compound	symmetry	functional	remark	result
RuPt3	No. 139	r²SCAN+D3(BJ)-ATM	-	calculated band gap 0.00 eV
Cu2MnSiSe2Te2	No. 42	HISS	-	electron effective mass 0.18 electron masses
Ca3Mg2Cu2As4	No. 164	PET-OMAD-S (machine-learned potential)	without LO-TO splitting	highest zone-center phonon 300 cm⁻¹
Ti2VMo2	R-3m	DFT-LDA	doubtful: it includes the strain energy of another functional's geometry	formation energy -0.07 eV per atom